Simulation summary

A neutral carbon interstitial defect in Pt9Sn2Bi in #123 (24 atoms per supercell, pure elements as reference) was studied in optPBE-vdW (remark: doubtful: it includes the strain energy of another functional's geometry), where its ΔEf equals 3.4 eV.
Within r2SCAN, a neutral N vacancy (site 4 of 8) in ScGa5Al2N8 in Cm (32-atom cell, from the pure elements) (remark: doubtful: a missing or small moment may come from starting with too little spin, or none) is found to have a ΔEf of 5.0 eV.
A neutral missing manganese atom in Li2ScMnSe4 in #10 (32 atoms per supercell, pure elements as reference) was studied in r2SCAN+rVV10 (remark: doubtful: it includes the strain energy of another functional's geometry), where its ΔEf equals 3.4 eV.
A neutral missing lead atom (next to 1 S and 5 Se) in Pb5SSe3Te in #107 (30 atoms per supercell, pure elements as reference) was studied in LDA, where its ΔEf equals 2.2 eV.
A neutral H interstitial in Ga2AlN3 in P-4m2 (48-atom cell, from the pure elements) was studied in r2SCAN+D3(BJ), where its ΔEf equals 3.5 eV.
A neutral missing gallium atom (site 2 of 3) in Ga3AlN4 in #160 (32 atoms per supercell, pure elements as reference) was studied in vdW-DF (remark: doubtful: it includes the strain energy of another functional's geometry), where its ΔEf equals 6.5 eV.
A neutral missing nitrogen atom (site 4 of 4) in YSc4GaN6 in #10 (24 atoms per supercell, pure elements as reference) was studied in optB88-vdW (remark: doubtful: it includes the strain energy of another functional's geometry), where its ΔEf equals 4.4 eV.
Within SevenNet-0 (machine-learned potential), a neutral missing silicon atom (site 2 of 6) in SnSi3 in #1 (in the tin-rich limit, using a cell of 32 atoms) is found to have a ΔEf of 0.8 eV.
Within GAM, a neutral missing titanium atom in LaYTiO5 in #1 (32 atoms per supercell, pure elements as reference) (remark: doubtful: it includes the strain energy of another functional's geometry) is found to have a ΔEf of 13.7 eV.
Within PBEsol, a neutral lithium interstitial defect in AlVO4 in #13 (24 atoms per supercell, pure elements as reference) is found to have a ΔEf of -1.6 eV.
Within optPBE-vdW, a neutral missing tin atom in La4SnSbSe2 in #10 (32 atoms per supercell, pure elements as reference) (remark: doubtful: it includes the strain energy of another functional's geometry) is found to have a ΔEf of 2.5 eV.
Neutral interstitial palladium in Ba6PdAu2Ag in #146 (30 atoms per supercell, pure elements as reference) was studied in r2SCAN, where its ΔEf equals -0.8 eV.